The (11-20) surface of MgYCuP2 [P3m1] (12.0 Å film) was studied in DFT-HSE06, where its calculated E_g^dir equals 1.718 eV.
hexagonal Nb₃S₄ [P6₃/m] was studied in GFN1-xTB (tight binding), where its density of states within about 0.4 eV of the Fermi energy equals 1.033 states/eV per atom.
Within HSE06+D3(BJ), monoclinic NbSn₃S₈ [P2/m] (remark: doubtful: it includes the strain energy of another functional's geometry) is found to have a formation energy per atom of -0.70 eV/atom.
A (1 0 0)-oriented surface of tetragonal YTi₂Co₂ [I4/mmm] (12.3 Å thick) was studied in DFT-r2SCAN, where its density of states within about 0.2 eV of the Fermi energy equals 0.946 states/eV per atom.
Within DFT-r2SCAN, tetragonal Ag₂TlInS₄ [I4̄] is found to have an average volume per atom of 25.1 Å³/atom.
Within DFT-r2SCAN, a bromine-for-silicon substitution (Br(Si)) (site 1 of 3) in orthorhombic barium disilicide [Pnma] (site fraction 1/16) is found to have a calculated electronic gap between occupied and empty levels of 0.333 eV.
Within TM, orthorhombic Cu₃NiTe₂Se₂ [Cmm2] is found to have an average volume per atom of 20.4 Å³/atom.
Within DFT-PBEsol, a (101̄1)-oriented surface of rhombohedral Y₄RuIr₂ [R3̄m] (8.1 Å thick) is found to have an E_surf of 1.46 J/m2.
A (0 0 1)-oriented surface of tetragonal WRh₂ [I4₁/amd] (22.9 Å thick) was studied in DFT-HSE06 (remark: doubtful: it includes the strain energy of another functional's geometry), where its E_surf equals 3.47 J/m2.
Within DFT-r2SCAN, BaWFeP2 [I-4m2] is found to have a formation energy per atom of -0.69 eV/atom.
Within DFT-HSE06, Cd5S2Se2Te [Cm] is found to have a minimum interatomic distance of 2.557 angstrom.
trigonal Li₂PdBr₆ [P3̄1m] was studied in vdW-DF2 (remark: without LO-TO splitting), where its highest optical phonon frequency at Γ equals 256 cm-1.